compound, space group, system, theory, remark, density of states within about 0.2 eV of the Fermi level [states/eV per atom]
trigonal Pd2NiSb6, "P-31m, no. 162", "(10-10) face, 5.7 Å film", hybrid DFT (HSE06), doubtful, 0.362